Calculated properties

According to PET-OMat-S (machine-learned potential), a neutral La-site vacancy in La2Pt2Au [P4/mbm] (pure-element reservoirs, 30-atom supercell) has a formation energy of 3.6 eV.

According to AM05, neutral antisite Sn on the Ir sublattice (site 2 of 3) in Ca2Ir4Ga3Sn [P-4m2] (pure-element reservoirs, 30-atom supercell) (remark: doubtful: it includes the strain energy of another functional's geometry) has a formation energy of 0.8 eV.

At the LDA level, a neutral Te-site vacancy in V3Te2 [I4/mmm] (25-atom cell, Te-rich growth conditions) (remark: doubtful: it includes the strain energy of another functional's geometry) shows a formation energy of 1.6 eV.

At the MS-PBEl level, a neutral As interstitial in Pb4AsI5 [P-1] (pure-element reservoirs, 30-atom supercell) (remark: doubtful: it includes the strain energy of another functional's geometry) shows a formation energy of 1.2 eV.

At the HSE06 level, a neutral Sn-site vacancy in a sheet of PdSnSe4 (pure-element reservoirs, 36-atom supercell) shows a formation energy of 3.8 eV.

According to SevenNet-0 (machine-learned potential), a neutral Ni-site vacancy in TiNiZnIn [F-43m] (pure-element reservoirs, 32-atom supercell) has a formation energy of 1.0 eV.

According to PBEsol, a neutral Br-site vacancy (site 1 of 2) in WTlOBr4 [C2/m] (pure-element reservoirs, 28-atom supercell) (remark: doubtful: it includes the strain energy of another functional's geometry) has a formation energy of 2.4 eV.

According to r2SCAN, neutral antisite Co on the Ru sublattice (next to 3 Co and 9 Ru) in Ru3Co [P-6m2] (36-atom cell, Co-rich growth conditions) has a formation energy of 0.5 eV.